Pca2₁ Hf0.5Zr0.5O2 with 6.25% Ti on the cation sites, (001) film at -1% biaxial strain, one quasi-random Hf15Zr15Ti2O64 cell, uniform polarization reversal with the polar and spacer layers swapping roles; r2SCAN meta-GGA (remark: the same calculation in r2SCAN+rVV10 missed its lab check; real films switch at far lower fields); Ec,int from the path's maximum slope, forward direction 14.0 MV/cm; intrinsic coercive field for backward switching, from the steepest slope of the energy path 14.0 MV/cm